KPdF3 [R-3c] / Exact exchange alone, on PBE+U's orbitals / NN coupling constant J_NN from exact exchange alone (AFM > 0, FM < 0) -28.55 meV